DFT results

[a collision-limit estimate on CCSD(T)//PBE0-D3(BJ)] the gas-phase reaction PBr → P + Br (remark: not checked against measurements): log10 of an upper bound on the high-pressure rate constant in s⁻¹ (200 °C) = -13.3, log10 of an upper bound on the high-pressure rate constant in s⁻¹ (300 °C) = -8.4, log10 of an upper bound on the high-pressure rate constant in s⁻¹ (400 °C) = -5.0
[a collision-limit estimate on r²SCAN-D4//PBE0-D3(BJ)] gas-phase reaction ReCl → Re + Cl (remark: not checked against measurements; a ground state's spin is unsure): log10 of an upper bound on the high-pressure rate constant in s⁻¹ (200 °C) = -21.7, log10 of an upper bound on the high-pressure rate constant in s⁻¹ (300 °C) = -15.4, log10 of an upper bound on the high-pressure rate constant in s⁻¹ (400 °C) = -10.9
[a collision-limit estimate on PBE0-D3(BJ)] gas-phase reaction AlEt3(NH3) → AlEt3 + NH3 (remark: not checked against measurements): log10 of an upper bound on the high-pressure rate constant in s⁻¹ (200 °C) = 6.3, log10 of an upper bound on the high-pressure rate constant in s⁻¹ (300 °C) = 8.2, log10 of an upper bound on the high-pressure rate constant in s⁻¹ (400 °C) = 9.5
[a collision-limit estimate on PBE0-D3(BJ)] the gas-phase reaction InMe(NMe2)2 → InMe(NMe2) + NMe2 (remark: not checked against measurements): log10 of an upper bound on the high-pressure rate constant in s⁻¹ (200 °C) = -5.7, log10 of an upper bound on the high-pressure rate constant in s⁻¹ (300 °C) = -1.3, log10 of an upper bound on the high-pressure rate constant in s⁻¹ (400 °C) = 1.8
[a collision-limit estimate on PBE0-D3(BJ)] gas-phase reaction CH3Cl → CH3 + Cl (remark: not checked against measurements): log10 of an upper bound on the high-pressure rate constant in s⁻¹ (200 °C) = -21.8, log10 of an upper bound on the high-pressure rate constant in s⁻¹ (300 °C) = -15.0, log10 of an upper bound on the high-pressure rate constant in s⁻¹ (400 °C) = -10.3
[a collision-limit estimate on PBE0-D3(BJ)] gas-phase reaction CoCl2 → CoCl + Cl (remark: not checked against measurements): log10 of an upper bound on the high-pressure rate constant in s⁻¹ (200 °C) = -29.8, log10 of an upper bound on the high-pressure rate constant in s⁻¹ (300 °C) = -21.7, log10 of an upper bound on the high-pressure rate constant in s⁻¹ (400 °C) = -16.0
[a collision-limit estimate on ωB97M-V//PBE0-D3(BJ)] the gas-phase reaction Ru(tfac)3 → Ru(tfac)2 + tfac, tfac: trifluoroacetylacetonato (remark: not checked against measurements): log10 of an upper bound on the high-pressure rate constant in s⁻¹ (200 °C) = -14.1, log10 of an upper bound on the high-pressure rate constant in s⁻¹ (300 °C) = -7.8, log10 of an upper bound on the high-pressure rate constant in s⁻¹ (400 °C) = -3.4
[a collision-limit estimate on CCSD(T)//PBE0-D3(BJ)] the gas-phase reaction GaEtCl2 → GaCl2 + Et (remark: not checked against measurements): log10 of an upper bound on the high-pressure rate constant in s⁻¹ (200 °C) = -14.2, log10 of an upper bound on the high-pressure rate constant in s⁻¹ (300 °C) = -8.3, log10 of an upper bound on the high-pressure rate constant in s⁻¹ (400 °C) = -4.2
[a collision-limit estimate on ωB97M-V//PBE0-D3(BJ)] the gas-phase reaction [Sr(NH2)2]2 → 2 Sr(NH2)2 (remark: not checked against measurements): log10 of an upper bound on the high-pressure rate constant in s⁻¹ (200 °C) = -12.8, log10 of an upper bound on the high-pressure rate constant in s⁻¹ (300 °C) = -7.3, log10 of an upper bound on the high-pressure rate constant in s⁻¹ (400 °C) = -3.5
[a collision-limit estimate on ωB97M-V//PBE0-D3(BJ)] the gas-phase reaction SiF3(OSiMe3) → SiF3 + OSiMe3 (remark: not checked against measurements): log10 of an upper bound on the high-pressure rate constant in s⁻¹ (200 °C) = -48.3, log10 of an upper bound on the high-pressure rate constant in s⁻¹ (300 °C) = -36.5, log10 of an upper bound on the high-pressure rate constant in s⁻¹ (400 °C) = -28.2
[a collision-limit estimate on ωB97M-V//PBE0-D3(BJ)] the gas-phase reaction ZrF4(PH3) → ZrF4 + PH3 (remark: not checked against measurements): log10 of an upper bound on the high-pressure rate constant in s⁻¹ (200 °C) = 12.5
[a collision-limit estimate on ωB97M(2)//PBE0-D3(BJ)] gas-phase reaction MoF3Cl2 → MoF2Cl2 + F (remark: not checked against measurements): log10 of an upper bound on the high-pressure rate constant in s⁻¹ (200 °C) = -22.7, log10 of an upper bound on the high-pressure rate constant in s⁻¹ (300 °C) = -15.7, log10 of an upper bound on the high-pressure rate constant in s⁻¹ (400 °C) = -10.8